| Crystal | Case | Functional | Remark | d(Ti–Cl) at the transition state for the bond being cleaved [Å] | ν‡ (magnitude of the imaginary frequency, fixed slab) [cm^-1] | net atomic Bader charges summed over the adsorbate in the transition state [e] | Zero-point energy correction to the forward activation energy [eV] |
|---|---|---|---|---|---|---|---|
| the reaction TiCpCl3* → TiCpCl2* + Cl* on Si-terminated C54-TiSi2(111) precovered with 3.7 N(CH3)2 per nm² | 1.36 nm² cell | rev-vdW-DF2 | the layer rearranges into a higher form than its reference, and a lower one may exist | 3.83 | 20 | -0.83 | -0.02 |